First-principles data

RhPt3 (Pmmm, no. 47); r²SCAN; electron-phonon coupling strength λ 0.667; mean free path of electrons at 300 K 3.740 nm
MnFeZn4 (P4/mmm), +0.8% uniaxial strain along [100]; r²SCAN; atomic volume 13.7 Å3/atom
Sb2S2Se (R-3m, no. 166); r2SCAN+D3(BJ); atomic volume 25.2 Å3/atom
Cu7Ge (Fm-3m, no. 225); vdW-DF3-opt1 (remark: doubtful: the k-mesh, or the interpolation on it, may be too coarse); D(E) averaged from about 0.2 eV below to about 0.2 eV above E_F 0.270 states/eV per atom
Sc2SnSb (R-3m); LDA; calculated VBM–CBM gap 0.00 eV
Zn2Ge2PAs3 (C2); r2SCANh; calculated VBM–CBM gap 1.46 eV
Zr5VNb6 (Imm2, no. 44); r2SCAN+D3(BJ) (remark: doubtful: it includes the strain energy of another functional's geometry); ΔE_f 0.12 eV per atom
BaCaZnTe3 (Cmcm), +2.25% shear strain between [001] and [100]; r²SCAN; E_strained − E_unstrained 1.062 meV/atom; tangential stress 0.449 GPa
La6Ge2Se3S (C2); r²SCAN; ΔE_f -1.95 eV per atom
ordered Sc0.25Ga0.25Al0.5N (Pmm2, no. 25), +3% biaxial strain in the (001) plane; r²SCAN; E_strained − E_unstrained 12.65 meV/atom; average in-plane stress (tensile positive) 5.602 GPa
ordered In0.5Ga0.5P0.75As0.25 (R3m, no. 160), on the lattice of In2Ga2P3Sb; r²SCAN; average nearest-neighbor distance ⟨d_NN⟩ 2.501 Å; As-site bond length averaged over the 4 nearest neighbours 2.522 Å
Ta2Co (I4/mcm, no. 140), +1% biaxial strain in the (110) plane; PBEsol (remark: without LO-TO splitting); highest optical phonon frequency at Γ 322 cm⁻¹